Simulation summary

According to r2SCAN+D3(BJ)+SOC, WMo6 (I4/mmm, #139) has a density of states N(E) averaged over approximately E_F ± 0.4 eV of 0.577 states/eV per atom.
According to HSE06, W2Mo (Cmmm, #65) has a density of states N(E) averaged over approximately E_F ± 0.4 eV of 0.350 states/eV per atom.
According to HSE12s, MgAg3Ga3 (R-3, #148) has a density of states N(E) averaged over approximately E_F ± 0.4 eV of 0.210 states/eV per atom.
At the r2SCAN level, a neutral Ga vacancy (site 1 of 4) in Ga4Al4N7As (Cm) (32-atom cell) (remark: doubtful: a missing or small moment may come from starting with too little spin, or none) shows a density of states N(E) averaged over approximately E_F ± 0.4 eV of 0.156 states/eV per atom.
At the v2-sregTM level, Zr4GeSi (P4/mcc) shows a density of states N(E) averaged over approximately E_F ± 0.4 eV of 0.578 states/eV per atom.
At the r2SCAN+SOC level, a neutral Pt vacancy in Y5Pt2Ag (I4/mcm) (32-atom cell) shows a density of states N(E) averaged over approximately E_F ± 0.4 eV of 0.994 states/eV per atom.
At the r2SCAN level, Ni_Pd (next to 4 Cr and 8 Pd) in VCrPd6 (P4/mmm, #123) (1 in every 24 substituted) (remark: doubtful) shows a density of states N(E) averaged over approximately E_F ± 0.4 eV of 1.056 states/eV per atom, a spin polarization around the Fermi energy of 56.27 %, a total spin moment per cell of 17.09 μ_B and a maximum site-projected spin moment of 3.502 μ_B.
According to LDA, Al_Co in HfCoSi (Pnma, #62) (25% Al doping) has a density of states N(E) averaged over approximately E_F ± 0.4 eV of 0.554 states/eV per atom.